Calculated properties

* MgZnPoTe (space group Cc): PBEsol harmonic mean of the directional hole effective masses 0.219 m_0, VRH shear modulus G 14.59 GPa, Hill Young's modulus E_H 38.95 GPa, ν (Hill average) 0.335, v_L (polycrystal) 3.264 km/s
* Sc2PbSnO6 (scandium lead tin oxide) (space group No. 146): PBEsol harmonic mean of the directional hole effective masses 2.603 m_0, VRH shear modulus G 59.31 GPa, Hill Young's modulus E_H 156.8 GPa, C11 255.0 GPa, C12 128.8 GPa